First-principles data

At the rev-vdW-DF2 level, MoWSeTe3 [#156] (-0.5% isotropic strain within the (0001) plane) (remark: doubtful) shows a hole mass (harmonic mean over directions) of 1.619 m_e.